Relaxed structures from a DFT study of an ordered alloy with Al on 1 of 8 In sites in InP (F-43m); neutral In7AlP8 cell of symmetry F-43m, in shear on (111) along [11-2]

They can include metastable forms, forms that only their symmetry keeps from distorting, and reference structures, such as a clean host or a free molecule. Many lattices were held, and may come from another functional.

The crystal with its guest (In7AlP8), relaxed in r2SCAN with the lattice free:
{"group": "R3m", "cell": {"a": 8.273, "c": 20.264}, "sites": [["Al", "3a", 0, 0, 0], ["In", "3a", 0, 0, 0.5], ["In", "9b", 0.0007, 0.5004, 0.9998], ["In", "9b", 0.1671, 0.3341, 0.8335], ["P", "3a", 0, 0, 0.1194], ["P", "3a", 0, 0, 0.625], ["P", "9b", 0.0001, 0.5, 0.125], ["P", "9b", 0.015, 0.5075, 0.6269]]}

The crystal with its guest (In7AlP8), relaxed in r2SCAN with its shear strain held at 1.4% and its other strains free:
{"group": "Cm", "cell": {"a": 14.264, "b": 8.29, "c": 8.322, "beta": 125.55}, "sites": [["Al", "2a", 0.5, 0.5, 0], ["In", "2a", 0.0005, 0.5, 0.0003], ["In", "2a", 0.4991, 0.5, 0.499], ["In", "2a", 0.4998, 0, 0.4997], ["In", "4b", 0.2498, 0.2505, 0.0001], ["In", "4b", 0.2499, 0.2506, 0.4992], ["P", "2a", 0.3752, 0, 0.6254], ["P", "2a", 0.3752, 0, 0.1254], ["P", "2a", 0.3807, 0.5, 0.1196], ["P", "2a", 0.3808, 0.5, 0.6423], ["P", "4b", 0.1196, 0.2388, 0.1197], ["P", "4b", 0.125, 0.25, 0.6251]]}

The crystal with its guest (In7AlP8), relaxed in r2SCAN with its shear strain held at 3.5% and its other strains free:
{"group": "Cm", "cell": {"a": 14.173, "b": 8.315, "c": 8.397, "beta": 126.01}, "sites": [["Al", "2a", 0.4999, 0.5, 0], ["In", "2a", 0.0002, 0.5, 0.9999], ["In", "2a", 0.4987, 0.5, 0.4985], ["In", "2a", 0.4995, 0, 0.4991], ["In", "4b", 0.2495, 0.2505, 0.9996], ["In", "4b", 0.2496, 0.2506, 0.4988], ["P", "2a", 0.3756, 0, 0.6259], ["P", "2a", 0.3756, 0, 0.1258], ["P", "2a", 0.381, 0.5, 0.12], ["P", "2a", 0.3811, 0.5, 0.6429], ["P", "4b", 0.1199, 0.2388, 0.1202], ["P", "4b", 0.1252, 0.2499, 0.6254]]}

The crystal with its guest (In7AlP8), relaxed in r2SCAN with its shear strain held at 7% and its other strains free:
{"group": "Cm", "cell": {"a": 14.026, "b": 8.362, "c": 8.519, "beta": 126.86}, "sites": [["Al", "2a", 0.4998, 0.5, 0.9998], ["In", "2a", 0.4981, 0.5, 0.4977], ["In", "2a", 0.499, 0, 0.4983], ["In", "2a", 0.5, 0, 0.9993], ["In", "4b", 0.2491, 0.2505, 0.9988], ["In", "4b", 0.2492, 0.2506, 0.4984], ["P", "2a", 0.3761, 0, 0.6267], ["P", "2a", 0.3761, 0, 0.1263], ["P", "2a", 0.3814, 0.5, 0.1205], ["P", "2a", 0.3816, 0.5, 0.6437], ["P", "4b", 0.1203, 0.2388, 0.1208], ["P", "4b", 0.1254, 0.2498, 0.6258]]}

The crystal with its guest (In7AlP8), relaxed in r2SCAN with its shear strain held at 10.5% and its other strains free:
{"group": "Cm", "cell": {"a": 13.899, "b": 8.409, "c": 8.643, "beta": 127.82}, "sites": [["Al", "2a", 0.4996, 0.5, 0.9994], ["In", "2a", 0.4975, 0.5, 0.497], ["In", "2a", 0.4985, 0, 0.4979], ["In", "2a", 0.4996, 0, 0.9989], ["In", "4b", 0.2487, 0.2505, 0.9982], ["In", "4b", 0.2488, 0.2506, 0.498], ["P", "2a", 0.3766, 0, 0.6275], ["P", "2a", 0.3767, 0, 0.127], ["P", "2a", 0.3819, 0.5, 0.121], ["P", "2a", 0.382, 0.5, 0.6442], ["P", "4b", 0.1207, 0.2388, 0.1212], ["P", "4b", 0.1257, 0.2496, 0.6261]]}

The crystal with its guest (In7AlP8), relaxed in r2SCAN with its shear strain held at 14% and its other strains free:
{"group": "Cm", "cell": {"a": 13.777, "b": 8.46, "c": 8.764, "beta": 128.83}, "sites": [["Al", "2a", 0.4993, 0.5, 0.9995], ["In", "2a", 0.497, 0.5, 0.4966], ["In", "2a", 0.498, 0, 0.4972], ["In", "2a", 0.4991, 0, 0.9983], ["In", "4b", 0.2482, 0.2505, 0.9977], ["In", "4b", 0.2484, 0.2507, 0.4975], ["P", "2a", 0.3771, 0, 0.628], ["P", "2a", 0.3772, 0, 0.1274], ["P", "2a", 0.3824, 0.5, 0.1216], ["P", "2a", 0.3827, 0.5, 0.6451], ["P", "4b", 0.121, 0.2388, 0.1215], ["P", "4b", 0.126, 0.2496, 0.6265]]}

The crystal with its guest (In7AlP8), relaxed in r2SCAN with its shear strain held at 17.5% and its other strains free:
{"group": "Cm", "cell": {"a": 13.667, "b": 8.51, "c": 8.885, "beta": 129.9}, "sites": [["Al", "2a", 0.4991, 0.5, 0.9992], ["In", "2a", 0.4965, 0.5, 0.496], ["In", "2a", 0.4974, 0, 0.4968], ["In", "2a", 0.4986, 0, 0.9979], ["In", "4b", 0.2477, 0.2505, 0.9972], ["In", "4b", 0.248, 0.2508, 0.4971], ["P", "2a", 0.3778, 0, 0.6287], ["P", "2a", 0.3778, 0, 0.1279], ["P", "2a", 0.383, 0.5, 0.1219], ["P", "2a", 0.3834, 0.5, 0.6458], ["P", "4b", 0.1213, 0.2388, 0.1218], ["P", "4b", 0.1263, 0.2495, 0.6267]]}

The crystal with its guest (In7AlP8), relaxed in r2SCAN with its shear strain held at 21% and its other strains free:
{"group": "Cm", "cell": {"a": 13.571, "b": 8.56, "c": 9.006, "beta": 131.04}, "sites": [["Al", "2a", 0.4987, 0.5, 0.9988], ["In", "2a", 0.496, 0.5, 0.4957], ["In", "2a", 0.4968, 0, 0.4962], ["In", "2a", 0.4981, 0, 0.9976], ["In", "4b", 0.2471, 0.2506, 0.9968], ["In", "4b", 0.2476, 0.2508, 0.4969], ["P", "2a", 0.3783, 0, 0.1282], ["P", "2a", 0.3785, 0, 0.6294], ["P", "2a", 0.3837, 0.5, 0.1224], ["P", "2a", 0.3842, 0.5, 0.6466], ["P", "4b", 0.1216, 0.2388, 0.122], ["P", "4b", 0.1267, 0.2494, 0.6269]]}

The crystal with its guest (In7AlP8), relaxed in r2SCAN with its shear strain held at 24.5% and its other strains free:
{"group": "Cm", "cell": {"a": 13.48, "b": 8.605, "c": 9.125, "beta": 132.18}, "sites": [["Al", "2a", 0.4983, 0.5, 0.9984], ["In", "2a", 0.4955, 0.5, 0.4951], ["In", "2a", 0.496, 0, 0.4956], ["In", "2a", 0.4973, 0, 0.9968], ["In", "4b", 0.2466, 0.2508, 0.9965], ["In", "4b", 0.2469, 0.2509, 0.4963], ["P", "2a", 0.379, 0, 0.1288], ["P", "2a", 0.3792, 0, 0.63], ["P", "2a", 0.3846, 0.5, 0.1229], ["P", "2a", 0.3851, 0.5, 0.6475], ["P", "4b", 0.1219, 0.2388, 0.1222], ["P", "4b", 0.1271, 0.2494, 0.6274]]}

The crystal with its guest (In7AlP8), relaxed in r2SCAN with its shear strain held at 28% and its other strains free:
{"group": "Cm", "cell": {"a": 13.404, "b": 8.644, "c": 9.247, "beta": 133.35}, "sites": [["Al", "2a", 0.4977, 0.5, 0.9978], ["In", "2a", 0.4948, 0.5, 0.4946], ["In", "2a", 0.4951, 0, 0.4948], ["In", "2a", 0.4963, 0, 0.9961], ["In", "4b", 0.246, 0.2509, 0.996], ["In", "4b", 0.2462, 0.251, 0.4957], ["P", "2a", 0.38, 0, 0.1295], ["P", "2a", 0.38, 0, 0.6308], ["P", "2a", 0.3858, 0.5, 0.1237], ["P", "2a", 0.3862, 0.5, 0.6488], ["P", "4b", 0.1223, 0.2388, 0.1225], ["P", "4b", 0.1275, 0.2493, 0.6277]]}

The crystal with its guest (In7AlP8), relaxed in r2SCAN with its shear strain held at 31.5% and its other strains free:
{"group": "Cm", "cell": {"a": 13.342, "b": 8.677, "c": 9.37, "beta": 134.54}, "sites": [["Al", "2a", 0.497, 0.5, 0.9969], ["In", "2a", 0.4937, 0.5, 0.4938], ["In", "2a", 0.4939, 0, 0.4941], ["In", "2a", 0.4955, 0, 0.9952], ["In", "4b", 0.245, 0.251, 0.4947], ["In", "4b", 0.2455, 0.2509, 0.9957], ["P", "2a", 0.381, 0, 0.6318], ["P", "2a", 0.3816, 0, 0.1308], ["P", "2a", 0.3871, 0.5, 0.6501], ["P", "2a", 0.3874, 0.5, 0.1246], ["P", "4b", 0.123, 0.2388, 0.1229], ["P", "4b", 0.128, 0.2492, 0.6281]]}

The crystal with its guest (In7AlP8), relaxed in r2SCAN with its shear strain held at 35% and its other strains free:
{"group": "Cm", "cell": {"a": 13.26, "b": 8.7, "c": 9.278, "beta": 134.26}, "sites": [["Al", "2a", 0.4997, 0.5, 0.0035], ["In", "2a", 0.0003, 0.5, 0.5082], ["In", "2a", 0.0005, 0, 0.5081], ["In", "2a", 0.4999, 0, 0.0053], ["In", "4b", 0.2499, 0.251, 0.0062], ["In", "4b", 0.2503, 0.2491, 0.5055], ["P", "2a", 0.2361, 0, 0.347], ["P", "2a", 0.2488, 0.5, 0.3654], ["P", "2a", 0.2511, 0, 0.8688], ["P", "2a", 0.2635, 0.5, 0.8753], ["P", "4b", 0.0001, 0.2511, 0.3718], ["P", "4b", 0.4997, 0.2612, 0.8757]]}

The crystal with its guest (In7AlP8), relaxed in r2SCAN with its shear strain held at 42% and its other strains free:
{"group": "Cm", "cell": {"a": 13.102, "b": 8.695, "c": 8.845, "beta": 131.82}, "sites": [["Al", "2a", 0.4996, 0.5, 0.0048], ["In", "2a", 0.0005, 0, 0.5138], ["In", "2a", 0.0006, 0.5, 0.0088], ["In", "2a", 0.001, 0.5, 0.5144], ["In", "4b", 0.2499, 0.2488, 0.5085], ["In", "4b", 0.251, 0.2506, 0.0104], ["P", "2a", 0.2335, 0, 0.3401], ["P", "2a", 0.2477, 0.5, 0.3599], ["P", "2a", 0.2516, 0, 0.8638], ["P", "2a", 0.2653, 0.5, 0.8735], ["P", "4b", 0.4994, 0.2611, 0.8709], ["P", "4b", 0.4998, 0.2486, 0.3707]]}

The crystal with its guest (In7AlP8), relaxed in r2SCAN with its shear strain held at 45.5% and its other strains free:
{"group": "Cm", "cell": {"a": 13.05, "b": 8.661, "c": 8.645, "beta": 130.6}, "sites": [["Al", "2a", 0.4992, 0.5, 0.0043], ["In", "2a", 0.0003, 0, 0.5194], ["In", "2a", 0.0009, 0.5, 0.0106], ["In", "2a", 0.0022, 0.5, 0.5202], ["In", "4b", 0.2489, 0.2482, 0.5101], ["In", "4b", 0.2523, 0.2501, 0.0141], ["P", "2a", 0.2315, 0, 0.3345], ["P", "2a", 0.2464, 0.5, 0.3562], ["P", "2a", 0.2524, 0, 0.8605], ["P", "2a", 0.267, 0.5, 0.8731], ["P", "4b", 0.4992, 0.261, 0.8658], ["P", "4b", 0.4996, 0.2486, 0.3706]]}

The crystal with its guest (In7AlP8), relaxed in r2SCAN with its shear strain held at 38.5% and its other strains free:
{"group": "Cm", "cell": {"a": 13.176, "b": 8.705, "c": 9.058, "beta": 133.05}, "sites": [["Al", "2a", 0.4998, 0.5, 0.0043], ["In", "2a", 0.0001, 0.5, 0.5101], ["In", "2a", 0.0002, 0.5, 0.007], ["In", "2a", 0.0009, 0, 0.5112], ["In", "4b", 0.2502, 0.2492, 0.507], ["In", "4b", 0.2504, 0.2511, 0.0079], ["P", "2a", 0.235, 0, 0.3444], ["P", "2a", 0.2484, 0.5, 0.3626], ["P", "2a", 0.2514, 0, 0.8669], ["P", "2a", 0.2641, 0.5, 0.8738], ["P", "4b", 0.4996, 0.2612, 0.8736], ["P", "4b", 0.4999, 0.2489, 0.3713]]}

The crystal with its guest (In7AlP8), relaxed in PBEsol with the lattice free:
{"group": "F-43m", "cell": {"a": 11.651}, "sites": [["Al", "4a", 0, 0, 0], ["In", "4b", 0, 0, 0.5], ["In", "24g", 0.0006, 0.25, 0.25], ["P", "16e", 0.1197, 0.1197, 0.1197], ["P", "16e", 0.125, 0.125, 0.625]]}

The crystal with its guest (In7AlP8), relaxed in PBEsol with its shear strain held at 1.4% and its other strains free:
{"group": "Cm", "cell": {"a": 14.206, "b": 8.257, "c": 8.288, "beta": 125.55}, "sites": [["Al", "2a", 0.5, 0.5, 0], ["In", "2a", 0.0005, 0.5, 0.0003], ["In", "2a", 0.4991, 0.5, 0.499], ["In", "2a", 0.4998, 0, 0.4996], ["In", "4b", 0.2498, 0.2506, 0.0002], ["In", "4b", 0.2499, 0.2507, 0.4991], ["P", "2a", 0.3752, 0, 0.6253], ["P", "2a", 0.3752, 0, 0.1253], ["P", "2a", 0.3805, 0.5, 0.12], ["P", "2a", 0.3806, 0.5, 0.6415], ["P", "4b", 0.1198, 0.2393, 0.12], ["P", "4b", 0.1251, 0.25, 0.6252]]}

The crystal with its guest (In7AlP8), relaxed in PBEsol with its shear strain held at 3.5% and its other strains free:
{"group": "Cm", "cell": {"a": 14.115, "b": 8.281, "c": 8.362, "beta": 126.02}, "sites": [["Al", "2a", 0.4999, 0.5, 0.9998], ["In", "2a", 0.0003, 0.5, 0.9999], ["In", "2a", 0.4987, 0.5, 0.4984], ["In", "2a", 0.4995, 0, 0.4991], ["In", "4b", 0.2495, 0.2506, 0.9997], ["In", "4b", 0.2496, 0.2507, 0.4988], ["P", "2a", 0.3755, 0, 0.6259], ["P", "2a", 0.3756, 0, 0.1257], ["P", "2a", 0.3808, 0.5, 0.1204], ["P", "2a", 0.3809, 0.5, 0.642], ["P", "4b", 0.1201, 0.2393, 0.1204], ["P", "4b", 0.1252, 0.2499, 0.6255]]}

The crystal with its guest (In7AlP8), relaxed in PBEsol with its shear strain held at 7% and its other strains free:
{"group": "Cm", "cell": {"a": 13.968, "b": 8.328, "c": 8.483, "beta": 126.86}, "sites": [["Al", "2a", 0.4996, 0.5, 0.9996], ["In", "2a", 0.4982, 0.5, 0.4978], ["In", "2a", 0.499, 0, 0.4984], ["In", "2a", 0.4999, 0, 0.9992], ["In", "4b", 0.2491, 0.2506, 0.9989], ["In", "4b", 0.2492, 0.2507, 0.4982], ["P", "2a", 0.376, 0, 0.6267], ["P", "2a", 0.3761, 0, 0.1264], ["P", "2a", 0.3812, 0.5, 0.1211], ["P", "2a", 0.3814, 0.5, 0.6428], ["P", "4b", 0.1204, 0.2394, 0.121], ["P", "4b", 0.1255, 0.2498, 0.626]]}

The crystal with its guest (In7AlP8), relaxed in PBEsol with its shear strain held at 10.5% and its other strains free:
{"group": "Cm", "cell": {"a": 13.837, "b": 8.377, "c": 8.605, "beta": 127.81}, "sites": [["Al", "2a", 0.4994, 0.5, 0.9993], ["In", "2a", 0.4977, 0.5, 0.4972], ["In", "2a", 0.4986, 0, 0.4979], ["In", "2a", 0.4994, 0, 0.9986], ["In", "4b", 0.2486, 0.2506, 0.9983], ["In", "4b", 0.2488, 0.2508, 0.4977], ["P", "2a", 0.3766, 0, 0.6273], ["P", "2a", 0.3766, 0, 0.127], ["P", "2a", 0.3818, 0.5, 0.1217], ["P", "2a", 0.382, 0.5, 0.6435], ["P", "4b", 0.1207, 0.2394, 0.1213], ["P", "4b", 0.1259, 0.2497, 0.6264]]}

The crystal with its guest (In7AlP8), relaxed in PBEsol with its shear strain held at 14% and its other strains free:
{"group": "Cm", "cell": {"a": 13.716, "b": 8.427, "c": 8.726, "beta": 128.83}, "sites": [["Al", "2a", 0.4991, 0.5, 0.9991], ["In", "2a", 0.4973, 0.5, 0.4968], ["In", "2a", 0.498, 0, 0.4973], ["In", "2a", 0.4988, 0, 0.9981], ["In", "4b", 0.2481, 0.2507, 0.9979], ["In", "4b", 0.2484, 0.2509, 0.4972], ["P", "2a", 0.377, 0, 0.6278], ["P", "2a", 0.3771, 0, 0.1274], ["P", "2a", 0.3824, 0.5, 0.1224], ["P", "2a", 0.3827, 0.5, 0.6443], ["P", "4b", 0.121, 0.2394, 0.1216], ["P", "4b", 0.1263, 0.2497, 0.6268]]}

The crystal with its guest (In7AlP8), relaxed in PBEsol with its shear strain held at 17.5% and its other strains free:
{"group": "Cm", "cell": {"a": 13.605, "b": 8.478, "c": 8.845, "beta": 129.91}, "sites": [["Al", "2a", 0.4986, 0.5, 0.9988], ["In", "2a", 0.4971, 0.5, 0.4966], ["In", "2a", 0.4975, 0, 0.4968], ["In", "2a", 0.4981, 0, 0.9973], ["In", "4b", 0.2477, 0.2508, 0.9976], ["In", "4b", 0.2479, 0.2511, 0.4966], ["P", "2a", 0.3775, 0, 0.6281], ["P", "2a", 0.3776, 0, 0.1279], ["P", "2a", 0.3832, 0.5, 0.1233], ["P", "2a", 0.3836, 0.5, 0.6451], ["P", "4b", 0.1211, 0.2395, 0.1216], ["P", "4b", 0.1268, 0.2497, 0.6272]]}

The crystal with its guest (In7AlP8), relaxed in PBEsol with its shear strain held at 21% and its other strains free:
{"group": "Cm", "cell": {"a": 13.504, "b": 8.526, "c": 8.963, "beta": 131.03}, "sites": [["Al", "2a", 0.4981, 0.5, 0.9982], ["In", "2a", 0.4968, 0, 0.4963], ["In", "2a", 0.4969, 0.5, 0.4965], ["In", "2a", 0.4971, 0, 0.9965], ["In", "4b", 0.2471, 0.251, 0.9974], ["In", "4b", 0.2474, 0.2512, 0.496], ["P", "2a", 0.378, 0, 0.6285], ["P", "2a", 0.3781, 0, 0.1285], ["P", "2a", 0.3842, 0.5, 0.1241], ["P", "2a", 0.3846, 0.5, 0.646], ["P", "4b", 0.1211, 0.2395, 0.1216], ["P", "4b", 0.1274, 0.2498, 0.6278]]}

The crystal with its guest (In7AlP8), relaxed in PBEsol with its shear strain held at 24.5% and its other strains free:
{"group": "Cm", "cell": {"a": 13.413, "b": 8.57, "c": 9.081, "beta": 132.19}, "sites": [["Al", "2a", 0.4975, 0.5, 0.9977], ["In", "2a", 0.496, 0, 0.4955], ["In", "2a", 0.4962, 0, 0.9957], ["In", "2a", 0.4965, 0.5, 0.4962], ["In", "4b", 0.2465, 0.2512, 0.9969], ["In", "4b", 0.2468, 0.2515, 0.4955], ["P", "2a", 0.3787, 0, 0.629], ["P", "2a", 0.3787, 0, 0.129], ["P", "2a", 0.3854, 0.5, 0.1251], ["P", "2a", 0.3858, 0.5, 0.6472], ["P", "4b", 0.1213, 0.2396, 0.1216], ["P", "4b", 0.128, 0.2499, 0.6282]]}

The crystal with its guest (In7AlP8), relaxed in PBEsol with its shear strain held at 28% and its other strains free:
{"group": "Cm", "cell": {"a": 13.332, "b": 8.612, "c": 9.198, "beta": 133.36}, "sites": [["Al", "2a", 0.4966, 0.5, 0.9967], ["In", "2a", 0.4949, 0, 0.9947], ["In", "2a", 0.4952, 0, 0.4948], ["In", "2a", 0.4961, 0.5, 0.4959], ["In", "4b", 0.2458, 0.2514, 0.9966], ["In", "4b", 0.246, 0.2517, 0.4947], ["P", "2a", 0.3795, 0, 0.6298], ["P", "2a", 0.3796, 0, 0.1297], ["P", "2a", 0.3869, 0.5, 0.1262], ["P", "2a", 0.3872, 0.5, 0.6486], ["P", "4b", 0.1214, 0.2396, 0.1216], ["P", "4b", 0.1288, 0.2499, 0.6289]]}

The crystal with its guest (In7AlP8), relaxed in PBEsol with its shear strain held at 35% and its other strains free:
{"group": "Cm", "cell": {"a": 13.179, "b": 8.659, "c": 9.218, "beta": 134.25}, "sites": [["Al", "2a", 0.5, 0.5, 0.0063], ["In", "2a", 0.0001, 0.5, 0.0087], ["In", "2a", 0.0001, 0, 0.5069], ["In", "2a", 0.0001, 0.5, 0.5062], ["In", "4b", 0.2483, 0.2516, 0.0046], ["In", "4b", 0.252, 0.2483, 0.5082], ["P", "2a", 0.2383, 0, 0.3479], ["P", "2a", 0.2498, 0, 0.8671], ["P", "2a", 0.2499, 0.5, 0.3672], ["P", "2a", 0.2614, 0.5, 0.8712], ["P", "4b", 0.4999, 0.2496, 0.3684], ["P", "4b", 0.4999, 0.2605, 0.8779]]}

The crystal with its guest (In7AlP8), relaxed in PBEsol with its shear strain held at 38.5% and its other strains free:
{"group": "Cm", "cell": {"a": 13.087, "b": 8.663, "c": 8.989, "beta": 133.04}, "sites": [["Al", "2a", 0.4997, 0.5, 0.0083], ["In", "2a", 0.0001, 0.5, 0.0111], ["In", "2a", 0.0005, 0, 0.5088], ["In", "2a", 0.0006, 0.5, 0.5085], ["In", "4b", 0.248, 0.2515, 0.0064], ["In", "4b", 0.2526, 0.2483, 0.5103], ["P", "2a", 0.2378, 0, 0.3452], ["P", "2a", 0.2496, 0, 0.8645], ["P", "2a", 0.2499, 0.5, 0.3644], ["P", "2a", 0.2616, 0.5, 0.8698], ["P", "4b", 0.4996, 0.2606, 0.8767], ["P", "4b", 0.4999, 0.2493, 0.3663]]}

The crystal with its guest (In7AlP8), relaxed in PBEsol with its shear strain held at 31.5% and its other strains free:
{"group": "Cm", "cell": {"a": 13.266, "b": 8.64, "c": 9.319, "beta": 134.55}, "sites": [["Al", "2a", 0.4953, 0.5, 0.9953], ["In", "2a", 0.4933, 0, 0.993], ["In", "2a", 0.4943, 0, 0.4947], ["In", "2a", 0.4953, 0.5, 0.495], ["In", "4b", 0.2448, 0.2519, 0.4932], ["In", "4b", 0.245, 0.2513, 0.9964], ["P", "2a", 0.3805, 0, 0.6306], ["P", "2a", 0.3816, 0, 0.1317], ["P", "2a", 0.3882, 0.5, 0.127], ["P", "2a", 0.3887, 0.5, 0.65], ["P", "4b", 0.1216, 0.2396, 0.1216], ["P", "4b", 0.13, 0.2497, 0.6301]]}

The crystal with its guest (In7AlP8), relaxed in RPBE with the lattice free:
{"group": "F-43m", "cell": {"a": 11.908}, "sites": [["Al", "4a", 0, 0, 0], ["In", "4b", 0, 0, 0.5], ["In", "24g", 0.0004, 0.25, 0.75], ["P", "16e", 0.1192, 0.1192, 0.8808], ["P", "16e", 0.1249, 0.1249, 0.3751]]}

The crystal with its guest (In7AlP8), relaxed in RPBE with its shear strain held at 1.4% and its other strains free:
{"group": "Cm", "cell": {"a": 14.519, "b": 8.436, "c": 8.471, "beta": 125.54}, "sites": [["Al", "2a", 0.5, 0.5, 0], ["In", "2a", 0.0002, 0.5, 0], ["In", "2a", 0.4994, 0.5, 0.4993], ["In", "2a", 0.4998, 0, 0.4997], ["In", "4b", 0.2498, 0.2504, 0], ["In", "4b", 0.2499, 0.2504, 0.4994], ["P", "2a", 0.3752, 0, 0.6253], ["P", "2a", 0.3753, 0, 0.1255], ["P", "2a", 0.381, 0.5, 0.1195], ["P", "2a", 0.381, 0.5, 0.6428], ["P", "4b", 0.1193, 0.2384, 0.1195], ["P", "4b", 0.125, 0.2501, 0.6252]]}

The crystal with its guest (In7AlP8), relaxed in RPBE with its shear strain held at 3.5% and its other strains free:
{"group": "Cm", "cell": {"a": 14.424, "b": 8.462, "c": 8.547, "beta": 125.98}, "sites": [["Al", "2a", 0.4999, 0.5, 0.9999], ["In", "2a", 0.0001, 0.5, 0.9997], ["In", "2a", 0.4991, 0.5, 0.4988], ["In", "2a", 0.4995, 0, 0.4991], ["In", "4b", 0.2496, 0.2503, 0.9995], ["In", "4b", 0.2497, 0.2504, 0.4991], ["P", "2a", 0.3756, 0, 0.6258], ["P", "2a", 0.3756, 0, 0.1258], ["P", "2a", 0.3811, 0.5, 0.1198], ["P", "2a", 0.3812, 0.5, 0.6433], ["P", "4b", 0.1196, 0.2384, 0.1199], ["P", "4b", 0.1251, 0.25, 0.6254]]}

The crystal with its guest (In7AlP8), relaxed in RPBE with its shear strain held at 7% and its other strains free:
{"group": "Cm", "cell": {"a": 14.28, "b": 8.506, "c": 8.674, "beta": 126.84}, "sites": [["Al", "2a", 0.4997, 0.5, 0.9997], ["In", "2a", 0.4985, 0.5, 0.4982], ["In", "2a", 0.499, 0, 0.4984], ["In", "2a", 0.4997, 0, 0.9991], ["In", "4b", 0.2492, 0.2503, 0.9988], ["In", "4b", 0.2493, 0.2504, 0.4986], ["P", "2a", 0.3761, 0, 0.6266], ["P", "2a", 0.3761, 0, 0.1264], ["P", "2a", 0.3815, 0.5, 0.1202], ["P", "2a", 0.3817, 0.5, 0.6441], ["P", "4b", 0.12, 0.2384, 0.1205], ["P", "4b", 0.1254, 0.2499, 0.6258]]}

The crystal with its guest (In7AlP8), relaxed in RPBE with its shear strain held at 10.5% and its other strains free:
{"group": "Cm", "cell": {"a": 14.151, "b": 8.551, "c": 8.802, "beta": 127.78}, "sites": [["Al", "2a", 0.4995, 0.5, 0.9995], ["In", "2a", 0.4982, 0.5, 0.4978], ["In", "2a", 0.4986, 0, 0.4979], ["In", "2a", 0.4992, 0, 0.9985], ["In", "4b", 0.2487, 0.2504, 0.9982], ["In", "4b", 0.2489, 0.2505, 0.4981], ["P", "2a", 0.3765, 0, 0.6272], ["P", "2a", 0.3766, 0, 0.127], ["P", "2a", 0.382, 0.5, 0.1207], ["P", "2a", 0.3822, 0.5, 0.6448], ["P", "4b", 0.1203, 0.2384, 0.1208], ["P", "4b", 0.1258, 0.2498, 0.6262]]}

The crystal with its guest (In7AlP8), relaxed in RPBE with its shear strain held at 14% and its other strains free:
{"group": "Cm", "cell": {"a": 14.031, "b": 8.598, "c": 8.928, "beta": 128.79}, "sites": [["Al", "2a", 0.4992, 0.5, 0.9993], ["In", "2a", 0.4979, 0.5, 0.4976], ["In", "2a", 0.4982, 0, 0.4973], ["In", "2a", 0.4986, 0, 0.9978], ["In", "4b", 0.2482, 0.2505, 0.9979], ["In", "4b", 0.2485, 0.2506, 0.4975], ["P", "2a", 0.3771, 0, 0.1274], ["P", "2a", 0.3771, 0, 0.6276], ["P", "2a", 0.3825, 0.5, 0.1213], ["P", "2a", 0.3828, 0.5, 0.6455], ["P", "4b", 0.1205, 0.2384, 0.121], ["P", "4b", 0.1262, 0.2498, 0.6267]]}

The crystal with its guest (In7AlP8), relaxed in RPBE with its shear strain held at 17.5% and its other strains free:
{"group": "Cm", "cell": {"a": 13.924, "b": 8.645, "c": 9.054, "beta": 129.86}, "sites": [["Al", "2a", 0.4989, 0.5, 0.999], ["In", "2a", 0.4972, 0.5, 0.4969], ["In", "2a", 0.4975, 0, 0.4968], ["In", "2a", 0.4982, 0, 0.9975], ["In", "4b", 0.2478, 0.2505, 0.9974], ["In", "4b", 0.248, 0.2507, 0.4972], ["P", "2a", 0.3777, 0, 0.6284], ["P", "2a", 0.3777, 0, 0.1279], ["P", "2a", 0.3831, 0.5, 0.1216], ["P", "2a", 0.3834, 0.5, 0.6463], ["P", "4b", 0.1209, 0.2383, 0.1214], ["P", "4b", 0.1264, 0.2497, 0.6269]]}

The crystal with its guest (In7AlP8), relaxed in RPBE with its shear strain held at 21% and its other strains free:
{"group": "Cm", "cell": {"a": 13.829, "b": 8.692, "c": 9.179, "beta": 130.99}, "sites": [["Al", "2a", 0.4985, 0.5, 0.9986], ["In", "2a", 0.4967, 0, 0.4962], ["In", "2a", 0.4967, 0.5, 0.4964], ["In", "2a", 0.4978, 0, 0.9972], ["In", "4b", 0.2473, 0.2505, 0.9969], ["In", "4b", 0.2475, 0.2508, 0.4969], ["P", "2a", 0.3783, 0, 0.6291], ["P", "2a", 0.3784, 0, 0.1283], ["P", "2a", 0.3838, 0.5, 0.122], ["P", "2a", 0.3841, 0.5, 0.6471], ["P", "4b", 0.1213, 0.2382, 0.1217], ["P", "4b", 0.1267, 0.2497, 0.6271]]}

The crystal with its guest (In7AlP8), relaxed in RPBE with its shear strain held at 24.5% and its other strains free:
{"group": "Cm", "cell": {"a": 13.744, "b": 8.736, "c": 9.303, "beta": 132.15}, "sites": [["Al", "2a", 0.4979, 0.5, 0.9981], ["In", "2a", 0.4959, 0, 0.4955], ["In", "2a", 0.4963, 0.5, 0.496], ["In", "2a", 0.4973, 0, 0.9969], ["In", "4b", 0.2467, 0.2506, 0.9966], ["In", "4b", 0.247, 0.2509, 0.4964], ["P", "2a", 0.379, 0, 0.6298], ["P", "2a", 0.379, 0, 0.1288], ["P", "2a", 0.3846, 0.5, 0.1223], ["P", "2a", 0.385, 0.5, 0.6481], ["P", "4b", 0.1216, 0.2382, 0.1219], ["P", "4b", 0.1271, 0.2496, 0.6273]]}

The crystal with its guest (In7AlP8), relaxed in RPBE with its shear strain held at 28% and its other strains free:
{"group": "Cm", "cell": {"a": 13.671, "b": 8.777, "c": 9.429, "beta": 133.31}, "sites": [["Al", "2a", 0.4972, 0.5, 0.9974], ["In", "2a", 0.4951, 0, 0.4947], ["In", "2a", 0.496, 0.5, 0.496], ["In", "2a", 0.4963, 0, 0.9958], ["In", "4b", 0.2462, 0.2508, 0.9963], ["In", "4b", 0.2463, 0.2509, 0.4957], ["P", "2a", 0.3798, 0, 0.6302], ["P", "2a", 0.3798, 0, 0.1294], ["P", "2a", 0.3857, 0.5, 0.1231], ["P", "2a", 0.386, 0.5, 0.6494], ["P", "4b", 0.1218, 0.2382, 0.122], ["P", "4b", 0.1277, 0.2496, 0.6279]]}
